[r2SCAN] SrAg9Zn2 [I4_1/amd]: compression modulus = 82 GPa
[r2SCAN+rVV10] Cu3Sn4 [C2/m]: E_form = 0.0 eV per atom
[HSE06] CaMgF4 [C2/c]: computed lowest direct bandgap = 9.33 eV
[r2SCAN+rVV10] CaCo2Si3 [Cmcm]: E_form = -0.5 eV per atom
[r2SCAN+rVV10] Hg2Tl7 [C2/m]: volume = 28 Å³ per atom
[r2SCAN] Os2Ge3 [P-4c2]: E_form = 0.0 eV per atom
[r2SCAN] Ta2Mo2C3 [C2/m]: surface energy of the easiest face's energetically favored termination at the upper limit of the C chemical potential = 1.87 J/m², C-rich-limit work function ϕ of the energetically favoured termination of the easiest-to-form face = 3.89 eV
[r2SCAN] Ni4Al [P4/mmm], (115) face, slab: large: H adsorption energy (r2SCAN) = -0.87 eV, S adsorption energy (r2SCAN) = -2.15 eV, r²SCAN adsorption energy difference ΔE_H* − ΔE_S* = 1.28 eV